DFT results

GGA-PBE run on In3P2As (C222), +1% uniaxial strain along [010] finished: strain energy = 0.456 meV/atom, applied uniaxial stress (σ > 0 for tension) = 0.527 GPa
MACE-MPA-0 (machine-learned potential) run on Bi3InO4Se2 (Amm2) finished: min. optical phonon freq. at Γ (imag. as negative) = -73.02 cm⁻¹
GGA-PBEsol run on VTaO4 (Cmc21) finished: volume per atom = 11 A^3/atom
PET-MAD-S 1.6 (machine-learned potential) run on umangite (Cu3Se2), +1% biaxial strain in the (001) plane finished: strain energy = 0.896 meV/atom, average in-plane normal stress (+ tensile, − compressive) = 0.831 GPa
LDA run on alpha-SnS (Pnma) finished: calculated energy gap = 0.6 eV [experiment: band gap = 1.1 eV (orthorhombic, approximate)]
GGA-PBEsol run on Zr2CN (P4/mmm), -1.5% uniaxial strain along [001] finished: lattice constant a = 3.272 Å, lattice constant c = 4.542 Å, volumetric mass density = 7.119 g/cm3, average nearest-neighbor distance = 2.271 Å, shortest C–X distance (X in the first shell) = 2.271 Å, d_max from C to its first coordination shell = 2.314 Å
MACE-MPA-0 (machine-learned potential) run on MgCa2Zn2O5 (R3m) finished: formation energy = -2.3 eV atom⁻¹
revPBE run on SnSi7C8 (R3m) (remark: doubtful: it includes the strain energy of another functional's geometry) finished: formation energy = 0.0 eV atom⁻¹
GGA-PBE run on IGZO (R3m) finished: volume per atom = 12 A^3/atom
LDA run on Te (P4/mmm) finished: calculated energy gap = 0.0 eV [experiment: Te (helical chains): band gap = 0.33 eV]
GGA-PBEsol run on cesium fluoride, two-dimensional crystal finished: CBM depth below vacuum = 0.7 eV
GGA-PBE run on NbIr3 (Pm-3m) finished: elastic modulus C44 = 246.8 GPa, Poisson's ratio (Hill) = 0.233, longitudinal wave velocity of the polycrystalline aggregate = 5.662 km s⁻¹, transverse elastic wave velocity in the polycrystal = 3.340 km s⁻¹, elastic Debye temperature θ_D = 446.0 K